According to RPBE ΔSCF on r2SCAN+rVV10 geometries, a surface W atom (bonded to H and 10 W, and to Si of the adsorbate; 0.1 Å above the adsorbate-free surface's top heavy atom; one of 6 alike) beside reacted trisilylamine (split into H8NSi3 (on W) and H (on W)) on adsorbate-free W (110) facet (0.88 nm⁻² coverage) (remark: its lab check passed, but had no case like this; other products may be lower) has a W 4f7/2 core-electron binding energy (CEBE) from EF on a scale anchored to one measured line of 31.11 eV and an EB(W 4f7/2) − EB(substrate W 4f7/2) of -0.28 eV.